DFT results

According to hybrid DFT (HSE06), Ba5BiAsO2 in Cm (on the lattice of Ba5BiSbO2) has an effective mass of electrons of 0.20 m₀. At the rVV10 level, BiCrCl6 in #5 (in the BiCrBr6 lattice) shows an effective mass of electrons of 2.46 m₀. At the DFT (r2SCAN) level, RbSbF4 in #5 shows an effective mass of electrons of 1.41 m₀. According to DFT (r2SCAN), CsRbNa2Cd2O4 in #5 (under biaxial strain of +2.4% in the (001) plane) has an effective mass of electrons of 0.34 m₀. According to DFT-PBEsol, La2ScAlO6 in #12 has an effective mass of electrons of 0.95 m₀. At the DFT-PBEsol level, Ca2Cu2ZnO2S2 in #139 shows an effective mass of electrons of 0.23 m₀. According to DFT-PBEsol, LiTlGeF6 in #216 has an effective mass of electrons of 1.87 m₀. At the HSE06+D3 level, N2O in Pnma (at 8 GPa) shows an effective mass of electrons of 1.64 m₀.